Computed values

In2 N3 Y1 (001) surface (space group No. 71), slab thickness = 10.0 Å by PBE → work function 4.9 eV
layered CoLiO2(11-20) slab (space group R-3m), film thickness 8.4 Å by optB86b-vdW → work function 4.6 eV [experiment: CoLiO2 (R-3m): work function = 4.36 eV (p-type)]
CuSn3O4 (space group Pmm2), sheet, 1 layer by PBE+D3(BJ) (remark: doubtful) → work function 4.7 eV
Co1 Ni1 Pt2 (110) surface (space group No. 47), slab thickness = 6.5 Å by PBE → work function 5.2 eV
N3 Ti1 V1 Zr1 (11-20) surface (space group No. 156), slab thickness = 4.6 Å by PBE → work function 3.0 eV
FeB-type TiSi (space group Pnma), (100) surface, 13.1 Å film by PBE → work function 2.9 eV
Sb, (0001)-oriented film, thickness ≈ 11 Å, Sn substituted for the outermost Sb by PBEsol → work function 4.6 eV
C1 Ge1 Si2 (11-20) surface (space group No. 156), slab thickness = 8.7 Å by PBEsol+D3(BJ) → work function 4.4 eV
Ca1 Si1, (001)-oriented film, thickness ≈ 10 Å, Sr substituted for the outermost Ca by r²SCAN → work function 2.9 eV
hcp Hf (space group P63/mmc), (11-20) surface, 9.6 Å film by PBE → work function 3.2 eV [experiment: Hf (P63/mmc): work function = 3.65 eV]
Cu3 Ni1 (010) surface (space group No. 12), slab thickness = 6.3 Å by PBEsol → work function 4.6 eV
TiTaRu2 (space group P4/mmm), (110) surface, 8.7 Å film by AM05 → work function 4.2 eV
Ga2 Mg1 Sc2 (100) surface (space group No. 127), slab thickness = 7.2 Å by r²SCAN → work function 3.7 eV
NaCl-type ThSb (001) surface, slab thickness = 15.7 Å by PBEsol → work function 3.5 eV
C1 Hf1 N2 Ti2 (010) surface (space group No. 44), slab thickness = 8.7 Å by PBEsol → work function 3.1 eV
B1 HfN (001) surface, slab thickness = 9.1 Å by PBEsol → work function 2.3 eV [experiment: HfN (Fm-3m): work function = 3.7 eV]